Within HSE12, Fr₂Na₃Br₅ [C2/m, monoclinic] is found to have a calculated band gap of 5.2 eV. A sheet of Sb2AsS2 [C2/m] (2 layers) was studied in HSE06+D3, where its cleavage energy equals 0.4 J/m2.